First-principles data

We ran r2SCAN on an O atom (bonded to 2 In and 1 Zn; to 3 In and 1 Zn without the defect; 3.85 Å from the defect) at an O vacancy holding one H (charge -1; as H on metal; the missing O was bonded to 1 In, 1 Ga and 1 Zn; nearest metals Ga at 1.4 Å, In at 1.7 Å, Zn at 2.2 Å, Zn at 3.3 Å and In at 3.5 Å) in InGaZnO4 in the amorphous phase (remark: such values missed their lab check; a learned potential made the glass; metals trap two of the electrons, and in HSE06 such forms are almost never as stable as charge +1) and found that its electric quadrupole coupling constant C_Q of the O-17 nucleus is 4.14 MHz and its η (EFG) is 0.28.